DFT results

| Compound | Symmetry | Case | Theory | Remark | E_HOMO − E_VBM(bulk), with bulk E_g = 0.96 eV [eV] | Lowest empty electronic level referenced to the bulk E_v (E_g,bulk = 0.96 eV) [eV] |
|---|---|---|---|---|---|---|
| gallium arsenide (GaAs) | F-43m, cubic | perfect 0° (screw) dislocation, Burgers vector 1/2⟨110⟩, line along ⟨110⟩, core structure: glide set, reconstructed with a double period, dipole array with cores 20 Å apart | r2SCAN | the same calculation in HSE06 missed its lab check | 0.14 | 0.79 |